Compound	Space group	System	Functional	Remark	Result	expt.
dinickel germanide (Ni₂Ge)	P6₃/mmc, hexagonal	-	SevenNet-l3i5 (machine-learned potential)	-	wavenumber of the lowest-lying optical phonon at the Brillouin zone centre (negative if imaginary) 76.62 cm-1	-
AuCsO₂	Cmcm, orthorhombic	-	PBEsol	-	calculated E_g 1.62 eV	-
zinc-blende cadmium selenide	F4̄3m, cubic	(110) biaxial strain, ε = -1.2%	r2SCAN	-	calculated minimum direct band gap 1.003 eV	unstrained CdSe (zincblende, F-43m): band gap 1.7 eV (300 K)
Ga₅As₄Sb	R3m, rhombohedral	-	r2SCAN	without LO-TO splitting	highest optical phonon frequency at Γ 271 cm-1	-
Ta2Nb2CN	P3m1	-	vdW-DF3-opt1	-	electronic DOS in a window of about ±0.2 eV centered on the Fermi energy 0.386 states/eV per atom	-
WSi	P4/nmm, tetragonal	-	PBEsol+SOC	-	electronic DOS in a window of about ±0.2 eV centered on the Fermi energy 0.238 states/eV per atom; mean carrier speed at the Fermi energy 4.542 10⁵ m/s	-
In₇NP₆	R3m, rhombohedral	-	LDA	-	calculated E_g 0.00 eV	-
AlZnBTe₄	I4̄, tetragonal	-	LDA	without LO-TO splitting	highest optical phonon frequency at Γ 522 cm-1	-